Compound	System	Functional	Remark	Result
amorphous SiO2 with 4.1 OH/nm²	reaction O-H* + HfCp(NMe2)3 → O-Hf(C5H5)(NMe2)2* + HNMe2 (HfCp(NMe2)3 = (cyclopentadienyl)tris(dimethylamido)hafnium) at a full inhibitor layer of (dimethylamino)dimethyl(octyl)silane (bound by SiMe2(nOct)(NMe2) + H* → SiC10H23* + C2H7N; 2.8 per nm²), less one molecule per cell,, in-plane cell area 1.45 nm²	rev-vdW-DF2//r2SCAN+rVV10	not checked against measurements; an unconfirmed saddle; one patch of a glass that a learned potential made; the reference layer relaxed to a lower form; the slab has a lower form	transition-state energy (relative to the separated reactants) 0.38 eV; activation barrier (from the adsorbed state) 1.16 eV; shift of the transition-state energy by the inhibitor (inhibited less uninhibited surface, each at its best site) 1.84 eV
bare Cu(111) slab	reaction [C4H9S]* + RuCpEt(CO)2 → Et* + [C4H9S]Ru(C5H5)(CO)2 (RuCpEt(CO)2 = dicarbonyl(cyclopentadienyl)(ethyl)ruthenium) at a full inhibitor layer of butanethiol (bound by BuSH → C4H9S* + ½ H2; 6.1 per nm²), less one molecule per cell,, in-plane cell area 1.48 nm²	r2SCAN+rVV10	not checked against measurements; from a constrained structure, not a true saddle	transition-state energy (relative to the separated reactants) 3.68 eV; activation barrier (from the adsorbed state) 4.21 eV
bare W(110) slab	reaction [C4H9S]* + Ru(EtCp)2 → EtCp* + [C4H9S]Ru(EtCp) (Ru(EtCp)2 = bis(ethylcyclopentadienyl)ruthenium) at a full inhibitor layer of butanethiol (bound by BuSH → C4H9S* + ½ H2; 6.1 per nm²), less one molecule per cell,, in-plane cell area 1.48 nm²	optB88-vdW//r2SCAN+rVV10	not checked against measurements; from a constrained structure, not a true saddle; the reference layer relaxed to a lower form	transition-state energy (relative to the separated reactants) 5.60 eV; activation barrier (from the adsorbed state) 6.39 eV
clean (100) surface of TiN	reaction Ru(tmm)(CO)3 → Ru(tmm)(CO)2* + CO* (Ru(tmm)(CO)3 = tricarbonyl(trimethylenemethane)ruthenium) at a full inhibitor layer of octylphosphonic acid (bound by OctPO3H2 → PC8H18O3* + ½ H2; 5.0 per nm²), less one molecule per cell,, in-plane cell area 1.78 nm²	r2SCAN+rVV10	not checked against measurements; from a constrained structure, not a true saddle	transition-state energy (relative to the separated reactants) 2.95 eV; shift of the transition-state energy by the inhibitor (inhibited less uninhibited surface, each at its best site) 3.72 eV
amorphous HfO2 with 6.7 OH/nm²	reaction O-[C3H9Si]* + HfI4 → O-HfI3* + [C3H9Si]I at a full inhibitor layer of (dimethylamino)trimethylsilane (bound by SiMe3(NMe2) + H* → SiC3H9* + C2H7N; 2.5 per nm²), in-plane cell area 1.19 nm²	rev-vdW-DF2//r2SCAN+rVV10	not checked against measurements; one patch of a glass that a learned potential made	transition-state energy (relative to the separated reactants) 1.32 eV; activation barrier (from the adsorbed state) 1.86 eV; reaction energy (from the separated reactants to the adsorbed products) -0.46 eV; reaction energy (from the separated reactants to the separated products) -1.00 eV
bare Ru(0001) slab	reaction [C2F3O2]* + HfCl4 → Cl* + [C2F3O2]HfCl3* at a full inhibitor layer of CF3COOH (bound by CF3COOH → C2O2F3* + ½ H2; 6.3 per nm²), in-plane cell area 1.57 nm²	r2SCAN+rVV10	not checked against measurements; from a constrained structure, not a true saddle; the top may be a constrained point on the way into the layer	transition-state energy (relative to the separated reactants) 1.54 eV